DFT results

Task: estimate the DFT-r2SCAN result for hexagonal BaGaSi in P63/mmc, hexagonal.
Answer: real permittivity ε′ at 633 nm 12 and imaginary relative permittivity (2nk) at 633 nm 11

Q: What does DFT-r2SCAN give for rhombohedral Pt3Au in R-3m, rhombohedral?
A: The real permittivity ε′ at 633 nm is -19 and the imaginary relative permittivity (2nk) at 633 nm is 21.

Q: What does r2SCAN+rVV10 give for La4YTe5 in I4/m?
A: The real permittivity ε′ at 633 nm is -0.33 and the imaginary relative permittivity (2nk) at 633 nm is 3.9.

Task: estimate the DFT-r2SCAN result for orthorhombic Ta5Rh in Cmmm, orthorhombic.
Answer: real permittivity ε′ at 633 nm -6.8 and imaginary relative permittivity (2nk) at 633 nm 24